First-principles data

time-dependent r2SCAN run on chalcopyrite CdSiAs2 in I-42d finished: energy of the dominant peak in the electron energy-loss spectrum from time-dependent DFT = 15.7 eV
time-dependent r2SCAN run on Ta3Pt4 in I4/mmm finished: energy of the dominant peak in the electron energy-loss spectrum from time-dependent DFT = 26.5 eV
time-dependent r2SCAN run on MgCo2O4 in Fd-3m finished: energy of the dominant peak in the electron energy-loss spectrum from time-dependent DFT = 25.9 eV
time-dependent r2SCAN run on K2S in Fm-3m finished: energy of the dominant peak in the electron energy-loss spectrum from time-dependent DFT = 10.6 eV